At the DFT (PBEsol) level, Li2YLuPt2Ge2 (P-4m2) shows an enthalpy of mixing ΔH_mix from the F4̄3m end members LiLuPtGe and LiYPtGe of 0.13 meV atom⁻¹.